Computed values

Compound & Symmetry & Functional & Cell volume per atom [Å³ per atom] \\
\hline
Co6Ge2B & Amm2 & r2SCAN & 10.7 \\